Simulation summary

According to r²SCAN, Ti6Ni16Ge7 [Fm-3m] has a density of states within about 0.4 eV of the Fermi level of 0.645 states/eV per atom.
At the PBE+D3(BJ) level, GaB3N3P [Pmm2, no. 25] shows a calculated band gap of 1.4 eV.
According to SCAN, GeTiO4 [P63] (on the lattice of GeSiO4) has a calculated band gap of 5.0 eV.
According to DFT-LDA, epsilon-LiV2O5 has a largest spin moment on one atom of 0.001 μB.